Crystal, Space group, System, Functional, Result
tungsten tantalum telluride WTaTe4, "P-6m2, no. 187", "O_i⁰ center, 24 atoms per supercell", rev-vdW-DF2, DOS within ~0.4 eV of E_F 0.434 states/eV per atom
ordered Rb0.5Li0.5F (0 0 1) surface, "C2/c, no. 15", 7.7 Å thin film, HSE06@PBE, ionisation energy 7.8 eV